Calculated properties

At the WC level, Al3Ga3As4Sb2 in Cm (remark: doubtful: it includes the strain energy of another functional's geometry) shows a mixing enthalpy with respect to Imm2 Al3As2Sb and Imm2 Ga3As2Sb of 3.041 meV/atom.